{"formula": "amorphous InGaZnO4 of low density (4.75 g/cm³)", "case": "In atom (bonded to 5 O; to 6 O without the defect; 2.55 Å from the defect) at interstitial H (charge -1; as a hydroxyl; nearest metals In at 2.5 Å, Zn at 2.6 Å, In at 2.8 Å, Zn at 2.8 Å and Zn at 2.8 Å)", "xc": "r²SCAN", "remark": "such values missed their lab check, which had only other elements; a learned potential made the glass; metals trap two of the electrons, and in HSE06 such forms are almost never as stable as charge +1; includes a lasting rearrangement of the glass", "¹¹⁵In NQCC (C_Q) [MHz]": -284, "quadrupolar asymmetry": 0.07}